According to PET-OMat-S (machine-learned potential), Sr3CaO4 in Pm-3m (-1% uniaxial strain along [001]) has a strain-induced change in total energy of 0.855 meV atom⁻¹ and a stress along the uniaxial loading direction (positive for tension) of -1.616 GPa. At the r²SCAN level, Ca₂MgPAs in Cmc2₁ (ε_biax = +2.4% in the (010) plane, all other strains zero) shows a strain-induced change in total energy of 10.42 meV atom⁻¹ and a mean biaxial stress (tension positive) of 2.693 GPa.